formula; space group; method; calculated band gap [eV]
orthorhombic Hf2ZrIn9; Fmmm; DFT-r2SCAN; 0.00